DFT results

Fe3Pt12W (space group P4/mmm) / DFT (r2SCAN) / N_5d(EF) of W in states/(eV·W atom) 1.46 / N_3d(EF) of Fe in states/(eV·Fe atom) 0.58 / N_5d(EF) of Pt in states/(eV·Pt atom) 0.53
Mg2ZrIr (space group F-43m) / DFT (r2SCAN) / N_4d(EF) of Zr in states/(eV·Zr atom) 2.48 / N_5d(EF) of Ir in states/(eV·Ir atom) 0.81
La2CoGa7 (space group P-4m2) / DFT (r2SCAN) / N_5d(EF) of La in states/(eV·La atom) 0.41 / N_4f(EF) of La in states/(eV·La atom) 0.12 / N_3d(EF) of Co in states/(eV·Co atom) 0.60 / N_4s(EF) of Ga in states/(eV·Ga atom) 0.042 / N_4p(EF) of Ga in states/(eV·Ga atom) 0.15
AuRhSe4 (space group C2/m) / DFT (r2SCAN) / N_5d(EF) of Au in states/(eV·Au atom) 0.027 / N_4d(EF) of Rh in states/(eV·Rh atom) 0.084 / N_4p(EF) of Se in states/(eV·Se atom) 0.11